Simulation summary

Crystal; Case; Method; Remark; Result
Cl at an interstitial site in amorphous In-Ga oxide (In:Ga = 1:1 at. ratio); at a site where it rests at charge -1 as a chloride ion, with Cl bonded to In at 2.63 Å, In at 2.67 Å, Ga at 2.70 Å, Fermi level at the conduction band minimum, against ½Cl2; HSE06; "a learned potential made the glass; not checked against measurements; one site in one model"; formation energy of the defect in the -1 charge state -0.79 eV
vacancy-compensated Ca-doped Hf₀.₅Zr₀.₅O₂ in the antipolar Pbca structure, 3.12% Ca on cation sites, 1.56% V_O on O sites; on a (001) polar-phase template at +3% epitaxial strain, in its own energetically favored orientation, one Zr₁₆Hf₁₅CaO₆₃ quasirandom configuration; HSE06 on r2SCAN+rVV10 geometries; not checked against measurements; energy difference from the polar Pca2_1 film, E − E_film(Pca2_1) -20.6 meV per formula unit